compound, symmetry, case, functional, remark, result
acid hydrolysis of the Ge-O bond in GeH3-OH by aqueous H3O⁺, -, "explicit solvation by 3 further H2O, 1 mol dm⁻³ etchant, by an associative mechanism", DLPNO-CCSD(T)/CBS//B3LYP-D4 plus ωB97M-V/SMD solvation, this method missed its lab check; the change with temperature is unreliable, "log10 of the Eyring rate per bond in s⁻¹ (80 °C, 1 mol/L of etchant) 5.8; log10 of the Eyring rate per bond in s⁻¹ (160 °C, 1 mol/L of etchant) 5.7"
LuPdGe, Imm2, "r2SCAN structure, axes a < c < b", LAK, -, ballistic conductance per area (across the (001) plane) 0.220 ×10¹⁵ S/m²; ballistic conductance per area (across the (100) plane) 0.411 ×10¹⁵ S/m²; ballistic conductance per area (across the (010) plane) 0.209 ×10¹⁵ S/m²; ballistic conductance per area (across the (110) plane) 0.406 ×10¹⁵ S/m²; ballistic conductance per area (across the (101) plane) 0.374 ×10¹⁵ S/m²; ballistic conductance per area (across the (011) plane) 0.220 ×10¹⁵ S/m²
"TiSi2(001) (Strukturbericht C54, clean surface)", -, "N atom (bonded to 2 C and Si) of intact adsorbed SiH3(NiPr2), areal coverage of 0.64 per square nanometer", RPBE ΔSCF on r2SCAN+rVV10 geometries, "not checked against measurements; the thin slab distorts; the surface is metastable, as it has a lower form; a bond of the surface opens", "core-level N 1s binding-energy shift (relative to N bonded to 2 C and Si in gaseous SiH3(NiPr2), after adding the adsorbate-free surface's work function) -1.92 eV"
the aqueous cleavage of the Si-O bond of Si(CF3)(OH)2-OSiH3 (a cluster model of a low-k film or a silane's monolayer) by HF2⁻, -, "3 further explicit waters, etchant at 1 mol/L, associative path", LC-ωPBE-D3(BJ)/SMD//B3LYP-D4, "this method missed its lab check; in ωB97M-V/SMD it lies below a neighboring minimum, so is no barrier from that side; the vibrations don't confirm a saddle", "Gibbs energy of the second transition state relative to the separated reactants (H transfer, 25 °C) 15.7 kJ/mol"